Within r2SCAN+rVV10, a (21̄1̄6) slab of InIrSe₃ in R3̄ (Se-terminated, with Se and In₂Ir₂Se₂ beneath, from the bulk band edges) is found to have an IP of 5.36 eV.
Within HSE06, the (001) surface of Ba2ZnSe3 in Pnma (ending in Zn over Se, from the bulk band edges) is found to have an IP of 5.75 eV.